Hf₃Zr₃CN₃ [Cm, monoclinic], neutral Zr_Hf center (next to 3 C and 3 N), supercell of 30 atoms by HSE06 → density of states within about 0.4 eV of the Fermi level 0.375 states/eV per atom